Calculated properties

When the (10-10) surface of NbFeB (P-62m) (ending in B over Nb) is calculated with r²SCAN, the vacuum work function is 4.1 eV.
When a Wᵢ center in wurtzite-derived Zn₃WN₄ is calculated with r2SCAN with HSE06 band edges, the emission linewidth at 300 K for hole capture by the +1 charge state is 0.40 eV.
When Ba on Cs's site in CsNO2 (P3121) is calculated with r2SCAN with HSE06 band edges (remark: further charges may be stable), the trap level Et − Ev (+1/0) is 2.18 eV and the trap depth Ec − Et (+1/0) is 2.11 eV.
We ran r²SCAN on the (100) surface of Y2MoCrSi2C (Cm) (ending in Si over Mo) and found that its vacuum work function is 4.3 eV.
When the Ge_Si–Al_Si complex in Si is calculated with HSE, the total spin moment for q = -1 is 0 μ_B.
We ran r²SCAN on the (110) surface of Ca3Zr2O7 (Cmcm) (ending in Ca over ZrO4) and found that its perpendicular relaxation of the outermost calcium atoms away from the slab's central plane is -0.29 Å.
We ran r²SCAN on the Ti₃Ga₂Al(010) surface (Cmmm, no. 65) (TiGa termination above TiAl) and found that its tensile surface stress τ averaged over in-plane directions is 3.1 N/m.
When a neutral v_O center in Li₂W₂O₇ (P1̄, no. 2) (2i site at (0.18, 0.91, 0.57), O-rich conditions) is calculated with r²SCAN, the unrelaxed E_form is 5.36 eV and the change in total magnetic moment is 0.0 μ_B.